At the PBE level, ordered In1.5Ga0.5O3 [R3] shows a volumetric mass density of 6.826 g/cm^3, an average nearest-neighbor distance of 2.077 Å, a lattice parameter a of 5.455 Å, a unit cell dimension c of 14.45 Å and a ⟨d⟩ from the Ga site to its 6 NNs of 2.057 Å.